{"formula": "F migration along the Ti-terminated Rh(111)/TiN(111) coincidence interface", "case": "near-coincidence 16:13 cell, rotated through 13.9°, TiN layer under -0.4% and -0.4% in-plane strain", "xc": "GGA-PBEsol", "remark": "the same calculation in r2SCAN missed its lab check; an idealized interface", "activation energy for migration of the F–vacancy pair on Rh sites along [-101] [eV]": 2.51, "activation energy for migration of the F–vacancy pair on Rh sites along [1-21] [eV]": 2.51, "F interstitial migration barrier along [-101] [eV]": 1.80, "F interstitial migration barrier along [1-21] [eV]": 1.80}